(101) surface of α-cristobalite SiO2 with 4.9 Q³ silanols per nm², reaction O-Zr(C5H5)(NMe2)2* + OH → O-Zr(C5H5)(NMe2)(NMeCH2)* + H2O (hydrogen abstraction by a radical; following O-H* + ZrCp(NMe2)3 → O-Zr(C5H5)(NMe2)2* + HNMe2; the grafted Zr is bonded to one O of the surface), lateral cell size 1.63 nm²; r²SCAN+rVV10 (remark: not checked against measurements); E(separated products) − E(separated reactants) -1.28 eV